Computed values

* PbCu$_2$BeSe$_4$ (I-42m): PET-OMAD-S (machine-learned potential) E$_f$ -0.31 eV/atom
* Ga$_3$NbV$_4$ (I4/mmm): r2SCAN E$_f$ -0.13 eV/atom
* Ti$_2$Pb$_2$O$_5$ (Pmmm): mBEEF (remark: doubtful: it includes the strain energy of another functional's geometry) E$_f$ -2.19 eV/atom
* AuAsO2 (C2/m): SevenNet-l3i5 (machine-learned potential) E$_f$ -0.62 eV/atom
* La2Pt (R-3m): PBEsol E$_f$ -0.71 eV/atom
* Al$_4$Cu$_3$Ru (P4/mmm): optB88-vdW (remark: doubtful: it includes the strain energy of another functional's geometry) E$_f$ -0.32 eV/atom
* Al$_4$Cu$_2$Fe (R3m), ordered, space group R3m, 75% unlike pairs: PBEsol E$_f$ -0.25 eV/atom
* TaCoNi2 (Pmmn): RPA@r2SCAN E$_f$ -0.23 eV/atom
* MgPb$_2$SSe$_2$ (I4mm): PBEsol E$_f$ -0.74 eV/atom
* NiPt$_2$Co$_3$Fe$_2$ (Pmm2): MACE-MPA-0 (machine-learned potential) E$_f$ -0.04 eV/atom
* SnAg$_2$ (Cmcm): PBEsol E$_f$ -0.01 eV/atom
* ordered AlTe$_{0.5}$S$_{0.5}$ (P4/mmm): PET-OMat-S (machine-learned potential) E$_f$ -0.25 eV/atom
* PtCr$_8$ (I4/mmm): PBEsol E$_f$ 0.06 eV/atom
* InBSbAs (Pmm2): PBEsol E$_f$ 0.32 eV/atom
* Sn$_3$Zn$_3$Se$_2$Te$_4$ (C2/m): TM (remark: doubtful: it includes the strain energy of another functional's geometry) E$_f$ -0.27 eV/atom
* AlWS$_4$ (C2/m): r2SCAN E$_f$ -0.79 eV/atom
* PtNi$_2$Ti (P4/mmm): RPA@r2SCAN (remark: doubtful: it includes the strain energy of another functional's geometry) E$_f$ -0.63 eV/atom
* Ag2CuIn (P3m1): LDA (remark: doubtful: it includes the strain energy of another functional's geometry) E$_f$ 0.14 eV/atom
* Cu$_4$Ag$_3$Ni (Pmm2): PET-OMat-S (machine-learned potential) E$_f$ 0.12 eV/atom
* Ta3NbAl12 (Im-3m): WC (remark: doubtful: it includes the strain energy of another functional's geometry) E$_f$ -0.17 eV/atom
* CuSn2Bi (P21/m): r2SCAN (remark: doubtful: it includes the strain energy of another functional's geometry) E$_f$ 0.22 eV/atom
* VSn$_3$N (C2/m): vdW-DF2 (remark: doubtful: it includes the strain energy of another functional's geometry) E$_f$ 0.10 eV/atom
* MgCdGe2P3As (P1): HSE06 (remark: doubtful: it includes the strain energy of another functional's geometry) E$_f$ -0.26 eV/atom
* WIn$_2$O$_6$ (I-42m): LDA E$_f$ -2.08 eV/atom
* NiPdK$_2$H$_6$ (P-3m1): TPSS (remark: doubtful: it includes the strain energy of another functional's geometry) E$_f$ -0.14 eV/atom
* AlNi$_2$Mg (P4/mmm): SevenNet-l3i5 (machine-learned potential) E$_f$ -0.48 eV/atom
* MgMn4S4Te (I-4m2): MS2 (remark: doubtful: it includes the strain energy of another functional's geometry) E$_f$ -0.77 eV/atom
* MnNiZn6 (I4/mmm): PBEsol E$_f$ -0.09 eV/atom
* Ti5Mo3C2N2 (C2): PET-OMat-S (machine-learned potential) E$_f$ -0.75 eV/atom
* SnPbS$_3$ (P4/mbm): AM05 E$_f$ -0.33 eV/atom
* ordered K$_{0.75}$Na$_{0.25}$Cl$_2$F (I4/mmm): LAK (remark: doubtful: it includes the strain energy of another functional's geometry) E$_f$ -1.58 eV/atom
* Nb4VRh5 (P4/mmm): GAM E$_f$ -0.35 eV/atom